Within r2SCAN+rVV10, the polar Pca2₁ phase of Hf0.5Zr0.5O2 with 6.25 cat.% Ba and compensating vacancies on 3.12% of O sites (zero external stress, one Hf15Zr15Ba2O62 SQS supercell, one domain, index 1 for the long axis and 3 for the polar axis, pointing along P relative to fluorite) (remark: not checked against measurements) is found to have a piezoelectric constant d33 of -2.8 pm/V, a piezoelectric constant d31 of -1.9 pm/V, a piezoelectric constant d32 of -4.6 pm/V, a piezoelectric constant d15 of -3.8 pm/V, a piezoelectric constant d24 of 5.6 pm/V and a piezoelectric constant d33,f of a clamped film (along c) of -4.81 pm/V.
The band of the C-H stretch of CH3 bonded to N (the 2nd highest in wavenumber of 3 such; 2 modes per cell) at the reacting site after the step N-H* + Hf(NEtMe)4 → N-Hf(NEtMe)3* + HNEtMe on NH2/H-terminated AlN(10-10) (one NH2 on each surface Al, one H on each surface N) (0.9 nm² surface cell) was studied in GGA-PBEsol (remark: not checked against measurements; the product may have lower forms), where its infrared intensity (per cell, field normal to the surface) equals 52 km/mol.
Hf(NEt2)4 adsorbed on hydroxylated monoclinic HfO2(-111), with 2.3 terminal OH and 2.3 bridging OH per nm² (coverage 0.57 per nm², reacted: HfC16H41N4 (with H from the surface, on O)) was studied in r2SCAN+rVV10 (remark: not checked against measurements; other products may be lower), where its reactive adsorption energy from the gas (negative if exothermic) equals -2.30 eV.
Within ωB97X-D3(BJ), the transition state of the gas-phase reaction Ru(C2H5)Cp(CO)2 + cyclo[OSiH2OSiH2OSiH2OSiH2] → Ru(OSiH2OSiH2OSiH2OSiH2CH2CH3)Cp(CO)2 (singlet path; second reactant: a molecular model of a siloxane ring of four Si; surface modeled: silica) is found to have a Ru-C distance (breaking bond) of 3.07 Å, a Ru-C Mayer bond order (breaking bond) of 0.08, a Si-O distance (breaking bond) of 1.74 Å, a Si-O Mayer bond order (breaking bond) of 0.79, a Ru-O distance (forming bond) of 2.71 Å and a Ru-O Mayer bond order (forming bond) of 0.11.
Within ωB97M-V//ωB97X-D3(BJ), the gas-phase ion-pair formation e⁻ + HfCp2(OH)2 → HfCp2(OH)⁺ + OH⁻ + e⁻ (remark: not checked against measurements) is found to have a thermochemical threshold energy at 0 K of 8.61 eV.
t-phase ZrO2 (P42/nmc) with 12.5% Al (cation-site basis) and 3.12% compensating O vacancies (O-site basis) (zero stress, one Zr28Al4O62 special quasirandom structure (SQS)) was studied in HSE (remark: the same calculation in r2SCAN+rVV10 missed its lab check; the tetragonal cell is distorted, and is tetragonal only on average), where its mean static permittivity (at fixed strain) equals 27.2, its lowest principal static permittivity (at fixed strain) equals 22.1, its middle principal static permittivity (at fixed strain) equals 28.4 and its highest principal static permittivity (at fixed strain) equals 31.2.
The ligand transfer F* + AlH(CH3)2 → H* + AlF(CH3)2, which hands H to a top Zn atom (originally bonded to 4 F and 1 O) on fluorinated wurtzite ZnO(10-10), with 11.9 F per nm² (1.34 nm² cell) was studied in r2SCAN+rVV10 (remark: the surface is metastable, as it has a lower form), where its Bader charge of the reacting Zn atom at the transition state equals 1.11 e, its Bader charge of the reacting F atom at the transition state equals -0.78 e, its Bader charge of the reacting Al atom at the transition state equals 2.40 e and its Bader charge of the reacting H atom at the transition state equals -0.37 e.
The aluminum monovacancy (V_Al) in alpha-alumina (direction-averaged, defect charge -3, carrier-phonon scattering not included) was studied in PBEsol (partly with r2SCAN force constants) + T-matrix and Boltzmann transport (remark: the same calculation in r2SCAN missed its lab check on dopants that give free carriers; the defect's scattering is probably a little low; the change in the bonds probably reaches beyond the atoms calculated; a lower structure may have been missed; this charge state may not be the stable one), where its threshold defect concentration (lowering the lattice thermal conductivity at 300 K by 10%) equals 3e+19 cm⁻³ and its threshold defect concentration (lowering the lattice thermal conductivity at 300 K by 50%) equals 5e+20 cm⁻³.
A Ga atom (in C6H19GaN3; bonded to 3 N, and to O of the surface) of reacted Ga(NMe2)3 (turned into C6H19GaN3 (with H from the slab, on O)) on α-cristobalite SiO2(101) with 4.9 Q³ silanols/nm² (θ = 0.61 nm⁻²) was studied in HSE06 ΔSCF on r2SCAN+rVV10 geometries (remark: not checked against measurements; other products may be lower), where its core-level Ga 2p3/2 binding-energy shift (relative to Ga bonded to 3 N in gaseous Ga(NMe2)3) equals 0.55 eV.
the gas-phase dissociative ionization e⁻ + GaMe(OSiMe3) → GaMe + OSiMe3⁺ (rearranged) + 2 e⁻ was studied in ωB97M-V//ωB97X-D3(BJ) (remark: not checked against measurements), where its thermochemical threshold energy at 0 K equals 8.96 eV.
Within RPBE ΔSCF on r2SCAN+rVV10 geometries, a Cl atom (in ClSi; bonded to Si) of reacted SiCl2 (split into ClSi (on Rh) and Cl (on Rh)) on bare Rh(111) slab (θ = 1.01 nm⁻²) (remark: its lab check passed, but had no case like this; other products may be lower) is found to have a core-level Cl 2p3/2 binding energy (from the Fermi level, calibrated to one measured line) of 199.03 eV.
Within transition-state theory on RPBE//r2SCAN+rVV10, the etch step (*N)3SiF + HF(g) + H2O(g) → (*N)2SiF2 + *NH + H2O(g) (HF breaking the Si-N back bond, with H2O as the proton's relay) on amorphous Si3N4 with NH2 and NH surface densities of 4.3 and 4.3 nm⁻² (attack on the 1.74 Å bond of the Si with pre-reaction bonds to F (1.61 Å) and N (1.74, 1.74, 1.75 Å), in a cell of 1.16 nm²) (remark: r2SCAN+rVV10 missed its lab check on barriers; a lower path may exist; its edge-sharing tetrahedra may be unusually reactive; one patch of a glass that a learned potential made; one site of one small amorphous model; the surface is metastable, as it has a lower form) is found to have a log10 of the rate constant of crossing the barrier in s⁻¹ (from the adsorbed state, 25 °C) of -20.5, a log10 of the rate constant of crossing the barrier in s⁻¹ (from the adsorbed state, 250 °C) of -6.2 and a log10 of the rate constant of crossing the barrier in s⁻¹ (from the adsorbed state, 600 °C) of 1.4.
A C atom (in C10H9ClHf; bonded to 2 C and Hf, and to 2 Mo of the surface) of reacted HfCp2Cl2 (split into C10H9ClHf (on Mo), H (on Mo) and Cl (on Mo)) on bare Mo(110) slab (θ = 0.89 nm⁻²) was studied in PBEsol ΔSCF on r2SCAN+rVV10 geometries (remark: its lab check passed, but had no case like this; other products may be lower), where its core-level C 1s binding energy (from the Fermi level, calibrated to one measured line) equals 284.36 eV.
Within LAK on r2SCAN geometries, an O atom (bonded to 3 Ga; 3.41 Å from the defect) at interstitial H (charge -1; as a hydroxyl; nearest metals Ga at 2.4 Å, Ga at 2.5 Å, Ga at 2.5 Å, Ga at 2.6 Å and Ga at 2.9 Å) in amorphous Ga2O3 (remark: such values missed their lab check; a learned potential made the glass; metals trap two of the electrons, and in HSE06 such forms are almost never as stable as charge +1) is found to have a quadrupole coupling C_Q of ¹⁷O of 5.82 MHz.
the gas-phase reaction Ru(dmp)2 → Ru(dmp) + dmp (dmp: 3-dimethylaminopropyl) was studied in a collision-limit estimate on CCSD(T)//PBE0-D3(BJ) (remark: not checked against measurements; a ground state's spin is unsure; a large T1 diagnostic), where its log10 of an upper bound on the high-pressure rate constant in s⁻¹ (200 °C) equals -22.6, its log10 of an upper bound on the high-pressure rate constant in s⁻¹ (300 °C) equals -14.7 and its log10 of an upper bound on the high-pressure rate constant in s⁻¹ (400 °C) equals -9.1.
Within PBEsol on r2SCAN+rVV10 geometries, an MFM capacitor at V = 0 (film: Pca21 Hf0.5Zr0.5O2 (001), both electrodes: TaC (111) with C termination) (8 cation planes thick, ordered alloy, rock-salt TaC strained to fit the film, single domain, polarization counted from cubic fluorite) (remark: the same calculation in HSE06 missed its lab check; an electrode reconstructed; an interface reacted) is found to have an electron barrier (interface that the polarization points away from) of 1.90 eV, an electron barrier (interface that the polarization points toward) of 2.09 eV, a hole barrier (interface that the polarization points away from) of 2.19 eV and a hole barrier (interface that the polarization points toward) of 2.01 eV.
Within a collision-limit estimate on CCSD(T)//PBE0-D3(BJ), the gas-phase reaction SiF3(NH2) → SiF3 + NH2 (remark: not checked against measurements) is found to have a log10 of an upper bound on the high-pressure rate constant in s⁻¹ (200 °C) of -36.9, a log10 of an upper bound on the high-pressure rate constant in s⁻¹ (300 °C) of -27.4 and a log10 of an upper bound on the high-pressure rate constant in s⁻¹ (400 °C) of -20.7.
Zr on In's site in zinc-blende InP in F-43m (charge +1, no free-carrier scattering, 1e20 defects/cm³) was studied in HSE06 (partly with r2SCAN force constants) + T-matrix and Boltzmann transport (remark: the same calculation in r2SCAN missed its lab check on dopants that give free carriers; the defect's scattering is probably a little low), where its mean phonon-defect scattering rate (0.5 THz) equals 0.060 ns⁻¹, its mean phonon-defect scattering rate (1 THz) equals 1.4 ns⁻¹, its mean phonon-defect scattering rate (1.5 THz) equals 11 ns⁻¹, its mean phonon-defect scattering rate (2 THz) equals 33 ns⁻¹ and its mean phonon-defect scattering rate (3 THz) equals 35 ns⁻¹.
the transfer of one hydrogen atom from adsorbed CH3C(CH3)CH3 to the Mo/N-terminated β-Mo2N(001) surface to leave adsorbed CH3C(CH2)CH3 was studied in optB88-vdW//rev-vdW-DF2 (remark: not checked against measurements), where its reaction energy (each species adsorbed separately) equals -0.28 eV.
Within HSEsol, Zn on Ga's site next to Zn on Ga's site in InGaZnO4 in P2/m (with its cations ordered, in its lowest form at each charge) (remark: not checked against measurements) is found to have a relaxation volume (charge 0) of 5.5 Å³.
the gas-phase electron-impact dissociative ionization e + SBr2 → SBr⁺ + Br + 2e was studied in B2GP-PLYP-D3(BJ)//ωB97X-D3(BJ) (remark: not checked against measurements), where its thermochemical threshold energy at 0 K equals 11.28 eV.
A C atom (bonded to 3 H and N; one of 2 alike) of intact adsorbed 1,3-dimethylimidazol-2-ylidene on Ru(0001) surface with a monolayer of hydrogen adsorbed at fcc hollow sites (θ = 0.99 nm⁻²) was studied in r2SCAN ΔSCF on r2SCAN+rVV10 geometries (remark: its lab check passed, but had no case like this; at best metastable, as a reacted form is lower; the hole is probably overscreened in this small cell), where its core-level C 1s binding energy (from the Fermi level, calibrated to one measured line) equals 286.21 eV.
Within r²SCAN, H at the Σ11 (113)[1-10] symmetric tilt grain boundary in fcc Al (substituting for Al 0.3 Å from the boundary plane, one solute atom per 0.93 nm²) (remark: this method missed its lab check; the solute relaxes over 1 Å off that site) is found to have a segregation energy from an interstitial site in bulk Al (negative if bound) of 0.08 eV.
Within r2SCAN+rVV10, single Ta atom on freestanding 1H-MoSe2 monolayer with an Se divacancy formed by removing the top and bottom Se atoms of one column (at its adsorption site) (remark: this method missed its lab check) is found to have a distance from the sheet's mid-plane of 1.67 Å.